LAK ΔSCF on r²SCAN geometries gives an O atom (neighbours Ga at 1.84 Å (which has 4 O), Ga at 1.85 Å (4 O), In at 2.21 Å (6 O)) in amorphous InGaZnO4 (defect-free, quenched sample 8) (remark: not checked against measurements; a learned potential made the glass) an O 1s core-level binding energy shift relative to the O average in the defect-free film of 0.48 eV.
optB88-vdW//r²SCAN+rVV10 predicts that the reaction [C4H9S]* + HfCl4 → Cl* + [C4H9S]HfCl3 at a full inhibitor layer of butanethiol (bound by BuSH + OH* → C4H9S* + H2O; 2.7 per nm²) on amorphous TiO2 with 4.1 OH per 100 Å² of surface (supercell area of 1.46 nm²) (remark: not checked against measurements; one patch of a glass that a learned potential made) has a ΔE_r for non-interacting reactants going to non-interacting products of 0.68 eV.
B2GP-PLYP-D3(BJ)//ωB97X-D3(BJ) predicts that the gas-phase dissociative ionization e⁻ + SiH(NEt2) → SiH⁺ + NEt2 + 2 e⁻ (remark: not checked against measurements) has a thermochemical threshold at 0 K of 11.90 eV.
DFT-r2SCAN gives wurtzite Al0.67Sc0.33N with 6.25% Mg on the cation sublattice compensated by V_N on 2.08% of N sites (fully relaxed, one Al29Sc16Mg3N47 SQS, uniform switching through the layered hexagonal (P6_3/mmc) structure) a P_s = ΔP/2 along the c axis of 104.3 μC/cm².
DFT-r2SCAN predicts that an In atom (neighbours O at 2.03, 2.16, 2.18 and 2.27 Å; nearest metal Zn at 2.80 Å; 1.98 Å from the defect) with the most spin in its sphere at an O vacancy (charge +1; the missing O was bonded to 1 In and 2 Zn; nearest metals Zn at 1.5 Å, In at 2.0 Å, Zn at 2.6 Å, Zn at 3.3 Å and Zn at 3.4 Å) in a-InGaZnO (In:Ga:Zn = 2:1:3) (remark: a learned potential made the glass; it may ionize in a larger cell; this form is never the stable one in HSE06) has an atomic s spin population ρ_s in the PAW sphere of 0.066 electrons, a p contribution to the atom's net spin in its projector augmented-wave (PAW) sphere of 0.047 electrons and a spin-up minus spin-down d occupation in the atom's PAW sphere of 0.015 electrons.
DFT-HSE06 gives LuNi2Ge2 (I4/mmm) (after r2SCAN structural relaxation) an average Fermi velocity of 7.40 ×10⁵ m/s.
r²SCAN + a Boltzmann size-effect model predicts that Al6Re (Cmcm) (single-crystalline, (101) top surface, I ∥ [010], specularity parameter p = 0 at all surfaces) (remark: not checked against measurements; its bulk resistivity comes from a calculation that missed its lab check) has an electrical resistivity as a 5 nm thin film at 295 K of 62.2 micro-ohm cm, an electrical resistivity as a 10 nm thin film at 295 K of 51.0 micro-ohm cm and an electrical resistivity as a 20 nm thin film at 295 K of 45.2 micro-ohm cm.
scalar-relativistic Hartree-Fock predicts that a neutral Rb atom interacting with a neutral Xe atom in vacuum (lowest electronic state found, relative to the separated-atom limit) (remark: not checked against measurements) has a pair interaction energy at an interatomic distance of 0.7 Å of 1019.2 eV, a pair interaction energy at an interatomic distance of 0.8 Å of 625.6 eV, a pair interaction energy at an interatomic distance of 0.9 Å of 403.9 eV, a pair interaction energy at an interatomic distance of 1 Å of 274.2 eV, a pair interaction energy at an interatomic distance of 1.1 Å of 192.4 eV and a pair interaction energy at an interatomic distance of 1.2 Å of 137.8 eV.
LAK on r²SCAN geometries gives an O atom (bonded to 2 In and 1 Ga at 1.90 to 2.09 Å) in amorphous In-Ga-Zn oxide (In:Ga:Zn = 1:1:2) (defect-free, quenched sample 4) (remark: such values missed their lab check; a learned potential made the glass) an oxygen-17 quadrupolar coupling C_Q of 4.76 MHz.
rev-vdW-DF2 on r²SCAN+rVV10 geometries predicts that the reaction Si-O + HCl → Si-Cl + H-O of one molecule with one Si-O bond in vitreous SiO2 (one representative site, d(Si–O) = 1.62 Å, ∠Si–O–Si = 142°, attacked Si bound to 4 O, leaving O to 2 Si) (remark: barely checked against measurements; a learned potential made the glass; probably about 0.2 eV too low, to judge by coupled cluster on molecules) has a transition-state energy relative to the gas-phase molecule and pristine glass of 1.54 eV and a barrier height from the molecule's lowest-energy configuration adjacent to the bond of 1.81 eV.
r²SCAN+rVV10 gives freestanding monolayer h-BN with CH3 at the N site (remark: the same atoms are lower as another defect; the conduction band edge is a weakly bound state; such values missed their lab check) a (0/2+) CTL below the CBM of 6.50 eV and a (2-/0) CTL below the CBM of -0.10 eV.
PBE0-D3(BJ) on r²SCAN+rVV10 geometries gives one Xe atom in OSG (SiCOH) with one methyl group per three Si atoms (modeled as Si30C10O55H30) (most stable location in one simulation box, center-to-nearest-atom distance in undisturbed glass: 3.11 Å, shortest contact: Xe···H 3.24 Å) (remark: not checked against measurements; the glass is a bond-switching model) a gas insertion energy E_ins (w.r.t. the free gas, negative for binding) of -0.45 eV.
rev-vdW-DF2 gives the band of the antisymmetric C-H stretch of CH3 bonded to C (6 modes per cell) at the reacting site after the step AsH2C(CH3)3(g) → AsHC(CH3)3* + H* (at two bonded surface atoms (bare Al and bare As)) on clean AlAs(110) (1.4 nm² cell) (remark: the product may have lower forms) a harmonic vibrational frequency (intensity-weighted average) of 2978 cm-1.
PBEsol ΔSCF on r²SCAN+rVV10 geometries gives a Si atom (bonded to 3 C and Cl) of intact adsorbed SiMe3Cl on clean (0001) surface of cobalt (adsorption density 1.19 nm⁻²) (remark: not checked against measurements; at best metastable, as a reacted form is lower; the hole is probably overscreened in this small cell) a Si 2p3/2 core-level shift relative to Si bonded to 3 C and Cl in gas-phase SiMe3Cl (adsorbate-free surface's work function added) of -0.57 eV.
DFT-PBEsol predicts that polar orthorhombic (Pca21) ZrO2 with Ge on 6.25% of the cation sites ((111) film at -2% biaxial strain, one quasi-random Zr30Ge2O64 cell, uniform polarization reversal with the polar and spacer layers swapping roles) (remark: not checked against measurements; probably an upper bound) has an activation barrier for ferroelectric switching of 7.6 meV per formula unit.
HSE06 on r²SCAN+rVV10 geometries predicts that w-ZnS with a 180° domain wall on (10-10) ((10-10) inversion domain boundary, IDB* structure, ε_xx = ε_yy = -2% with z ∥ c) (remark: not checked against measurements) has a domain wall energy per unit area of 159.9 mJ/m² and a Peierls barrier of the domain wall per unit area of 272.9 mJ/m².
r²SCAN + Landauer transport gives S at the symmetric Σ9 (221)[1-10] tilt GB in Cu (fcc) (solute in place of Cu, solute density per area 5.21 nm⁻²) (remark: this method missed its lab check on pure metals' clean boundaries) an impurity-induced excess boundary resistance (resistance × area) of 0.516 fΩ m², an areal resistance of 0.764 fΩ m², a mean electron reflectance of 46.5 % and an areal Landauer conductance of 0.6090 ×10¹⁵ S/m².
scalar-relativistic r²SCAN predicts that a neutral B atom interacting with a neutral Pb atom in vacuum (lowest-energy electronic state found) has a HOMO energy at 1.1 Å of -5.99 eV, a HOMO energy at 1.2 Å of -5.94 eV, a HOMO energy at 1.3 Å of -5.82 eV, a HOMO energy at 1.4 Å of -5.66 eV, a HOMO energy at 1.5 Å of -5.48 eV and a HOMO energy at 1.6 Å of -5.29 eV.
CCSD(T)//PBE0-D3(BJ) gives the gas-phase reaction TiI3 → TiI2 + I (remark: not checked against measurements) an enthalpy of reaction at 298 K of 288.6 kJ/mol.
DFT-HSE06 predicts that a pair made of a F-on-O substitution and an O monovacancy in rutile germanium(IV) oxide (P4_2/mnm) (global-minimum configuration found for each charge state) (remark: the pair may not be bound; not checked against measurements) has a relaxation volume in charge state +3 with the Fermi level at the valence band maximum of 6.6 Å^3, a relaxation volume at charge +3, Fermi level at the bottom of the conduction band of 31.9 Å^3, a sensitivity of the defect formation energy to biaxial tensile strain in the (001) plane, charge state +3, electron chemical potential at the VBM of -128 meV/%, a minimum ∂E_form/∂ε over orientations, uniaxial tension along [100] with lateral relaxation, charge state +3, Fermi level at E_v of -39 meV/% and a strain coefficient of the formation energy (tension positive) for uniaxial loading along [100] with free lateral relaxation, most positive over orientations, charge +3, Fermi level at E_V of -31 meV/%.
HSE06 on r²SCAN geometries predicts that In-substituted Si3Ge (P-4m2, 4.17% of the Si sublattice, dopant concentration 1.5×10²¹ cm⁻³) (ordered alloy, periodic array of neutral dopants, site beside 2 Si and 2 Ge, at the undoped r2SCAN lattice, site symmetry mm2, no spin-orbit coupling) (remark: not checked against measurements) has a calculated host E_g without dopants of 0.905 eV.
ωB97M-V//ωB97X-D3(BJ) predicts that the gas-phase dissociation Al(nPr)Cl⁺ → AlCl⁺ + nPr (remark: not checked against measurements) has an E_diss at 0 K of 3.99 eV.
r²SCAN+SOC + Boltzmann transport with a constant mean free path gives BaPdSn3 (I4mm) (after r2SCAN structural relaxation) (remark: the same calculation in r2SCAN missed its lab check; a component's sign depends on the scattering that is assumed) a weak-field ordinary Hall coefficient at 295 K with the magnetic field along the a axis of -1.12 ×10⁻¹⁰ m³/C, an ordinary weak-field Hall coefficient at 295 K with the field along the c axis (negative for electron-like carriers) of 3.75 ×10⁻¹⁰ m³/C and an ordinary Hall coefficient R_0 in the weak-field limit at 295 K, averaged over directions (negative for electron-like carriers) of 0.504 ×10⁻¹⁰ m³/C.
PBE0-D3(BJ)/SMD//B3LYP-D4 predicts that F⁻-assisted hydrolysis of the Si–N bond in the silicon nitride cluster model Si(NHSiH3)2F-NHSiH3 in aqueous solution (microsolvated by 3 extra waters, 1 mol/L etchant, associative route) (remark: this method missed its lab check; in ωB97M-V/SMD it lies below a neighboring minimum, so is no barrier from that side) has a Gibbs free energy of TS3 (Si-N bond cleavage) relative to the separated reactants at 25 °C of 22.0 kJ/mol.
optB88-vdW//rev-vdW-DF2 gives the reaction CH2NC* → CH2* + CN* on W(110) (remark: the same calculation in rev-vdW-DF2 missed its lab check) a barrier height from the adsorbed reactant to the transition state of 0.58 eV.
DFT-HSE06 predicts that N at an interstitial site in monoclinic hafnium(IV) oxide (net spin moment: 1 μB for charge -2, 0 μB for charge -3) (remark: one charge is never the lowest (negative U); the same atoms are lower as another defect; such energies were too low in their lab check) has an E_em^vert (e⁻ capture, initial q = -2) of 0.80 eV and a vertical photoionization energy for electron emission from charge state -3 of 4.44 eV.
RPBE//rev-vdW-DF2 gives the elementary step CH2C(CH)CH2* → CH2C(C)CH2* + H* on β-Mo2N(001) (Mo/N termination) (remark: not checked against measurements; the program warned about an electronic state) a reaction energy for separately adsorbed reactants and products of -0.14 eV.
optB88-vdW//rev-vdW-DF2 predicts that O2* → 2 O* on PF3-precovered Ir(111) (2.9 PF3/nm²) (A = 1.03 nm²) (remark: not checked against measurements) has a reaction energy for separately adsorbed reactants and products of -2.24 eV.
B2GP-PLYP-D3(BJ)//ωB97X-D3(BJ) gives Cl atom elimination from NbFCl2 upon gas-phase electron capture to leave the NbFCl⁻ anion (remark: not checked against measurements; a ground state's spin is unsure) a thermochemical threshold at 0 K of 3.27 eV.
r²SCAN+rVV10 predicts that HCHO on the bare TiN(100) surface (not dissociated, surface concentration 0.86E14 cm-2) (remark: this method missed its lab check) has an E_ad (negative values indicate attraction to the surface) of -1.67 eV.
r²SCAN+rVV10 predicts that SiF2-adsorbed hydroxylated m-ZrO2 (-111) surface, 4.5 bridging OH groups/nm² (not dissociated, surface concentration 0.75E14 cm-2) (remark: a bond of the surface opens) has a total Bader charge summed over the adsorbate atoms, net of nuclear charge of 0.31 e and a ΔE_vac on adsorption of 0.49 eV.
HSE06 on r²SCAN geometries gives the metal atom (of those within 4 Å) whose 1s level changes most at an O vacancy (charge +2) in a-InGaZnO (In:Ga:Zn = 1:3:2) (remark: such values missed their lab check; a learned potential made the glass; most sites include a lasting rearrangement of the glass) a magnitude of the ⁶⁷Zn quadrupole coupling constant C_Q, averaged over 9 sites where the metal is Zn of 35.0 MHz, an unsigned ⁶⁷Zn QCC (C_Q), min. over 9 Zn sites of 8.9 MHz, a max abs(C_Q) of ⁶⁷Zn over 9 sites where the atom is Zn of 53.9 MHz, a site-to-site variation in the absolute ⁶⁷Zn quadrupole coupling constant C_Q (1σ, 9 zinc sites) of 16.9 MHz, a size of the quadrupole coupling C_Q of ⁶⁷Zn (mean over the 3 sites where it's bonded to 3 O) of 52.2 MHz and a size of the quadrupole coupling C_Q of ⁶⁷Zn (mean over the 4 sites where it's bonded to 4 O) of 21.3 MHz.